Calculated properties

Q: What does r²SCAN+rVV10//rev-vdW-DF2 give for the surface reaction HCHO* → CH₂* + O* over Ir(111) in the presence of 3.1 adsorbed acac groups per nm² (1.61 nm² cell, acac: acetylacetonate) (remark: the same calculation in rev-vdW-DF2 missed its lab check on clean surfaces' barriers; the layer rearranges into a higher form than its reference, and a lower one may exist; the layer has a lower arrangement that the search missed; the barrier may be too high, as the path starts above the reactants' lowest state; the search may have missed a lower arrangement of the layer)?
A: The Ea from the adsorbed reactant is 1.50 eV.

Task: estimate the RPBE//rev-vdW-DF2 result for CH₃CH₂I(a) → C₂H₅(a) + I(a) on Ru(0001) precovered with 1.3 hexafluoroacetylacetonato ligands/nm² (1.59 nm² cell, hfac: hexafluoroacetylacetonate) (remark: further bonds break past the saddle).
Answer: Ea from the adsorbed reactant 0.26 eV and reverse barrier referenced to the products adsorbed separately 1.36 eV